Simulation summary

According to rev-vdW-DF2, the reaction CH3C(CH3)NH* → CH3C(CH2)NH* + H* on Hf/N-terminated HfN(100) (remark: not checked against measurements) has a surface reaction energy ΔE, each adsorbate in its own cell of -0.44 eV. At the DFT-r2SCAN level, B trapped at a vacancy of Co in CoSi in P213 (B next to 3 Co and 4 Si, including the vacancy's formation, B taken from B2H6 with release of H2, removed Co referred to the pure element) (remark: not checked against measurements) shows a dissolution energy neglecting zero-point vibrations of 3.91 eV and a ZPE-corrected solution energy of 3.55 eV. According to a mean-field microkinetic model on rev-vdW-DF2 (worse than guessing on published processes), the Ir(C2H4)2(acac)/purge/NH3/purge cycle for thermal ALD of Ir on Ir(211) (doses: 10 Pa for 2 s then 100 Pa for 10 s, with 5 s purges, acac: acetylacetonate) (remark: this model missed its lab check; every site acts as a step edge in the model; the model has no sink for the precursor's carbon, so any that stays limits growth; no growth of Ir, with solid C favoured; that may be false, as this functional puts deposition too far uphill) has a net GPC (Ir, 100 °C) of 0.00 atoms/nm² and a net GPC (Ir, 200 °C) of 0.052 atoms/nm². At the DFT-r2SCAN level, the 96 O atoms in amorphous Ga-Zn-O with Ga:Zn = 2:1 (quenched sample no. 5, free of defects) (remark: not checked against measurements; a learned potential made the glass) shows a std dev of initial-state ΔBE(O 1s) over atomic sites of 0.34 eV, a lowest initial-state O 1s core-level shift (CLS) with respect to the mean binding energy of -0.81 eV and a maximum initial-state O 1s binding-energy shift relative to the mean over these atoms of 0.90 eV. At the r2SCAN+rVV10 level, the reaction SiCl4(g) → SiCl3* + Cl* (dissociative adsorption; SiCl3 goes to the Si rest atom and Cl to the Si adatom) at an adatom and the nearest rest atom (bare Si and bare Si) on clean adatom-reconstructed Si(111)-2×2 (cell area 1.54 nm²) (remark: its k-points omit Γ, so the gap may be too wide) shows a calculated thin-slab E_g including surface states prior to reaction of 0.78 eV and a calculated final-state thin-slab band gap (products adsorbed, surface states included) of 0.70 eV. At the rev-vdW-DF2 level, an ordered monolayer of the carboxylic acid C13H23F3O2 (R-COOH → RCOO* + ½ H2, R = 12,12,12-trifluorododecyl) on clean Cu(100) (molecular coverage 4.51 nm⁻², 2 per periodic cell) shows a number of gauche torsions along the tails, N_g of 0 per cell, a mean number of surface anchoring bonds of 2.5 per molecule and a mean molecule–substrate oxygen–copper bond distance of 2.04 Å. At the r2SCAN ΔSCF on r2SCAN+rVV10 geometries level, a C atom (in C4H9S; bonded to 2 H and 2 C; 2.5 Å above the adsorbate-free surface's top heavy atom) of reacted BuSH (split into C4H9S (on Zr) and H (on O)) on bare (-111) surface of monoclinic ZrO2 (0.75 nm⁻² coverage) (remark: not checked against measurements; other products may be lower) shows a core-level C 1s binding-energy shift (relative to C bonded to 2 H and 2 C in gaseous BuSH, 1.52 and 1.53 Å from its heavy neighbours) of -0.81 eV, an initial-state part of the C 1s shift (relative to C bonded to 2 H and 2 C in gaseous BuSH, 1.52 and 1.53 Å from its heavy neighbours) of 0.50 eV and a final-state (screening) part of the C 1s shift (relative to C bonded to 2 H and 2 C in gaseous BuSH, 1.52 and 1.53 Å from its heavy neighbours) of -1.31 eV. According to r2SCAN on r2SCAN+rVV10 geometries, a surface Ga atom (bonded to 3 N, and to F of the adsorbate; 0.1 Å below the adsorbate-free surface's top heavy atom; Ga-N 1.89 to 1.99 Å, Ga-adsorbate F 1.92 Å) beside intact adsorbed WF6 on pristine GaN(10-10) (1.01 nm⁻² coverage) (remark: partly dissociated, with a bond stretched by over 18%) has a ground-state Bader charge of Ga of 1.73 e and a Bader charge on core-ionised Ga, counting the hole's positive charge of 2.04 e.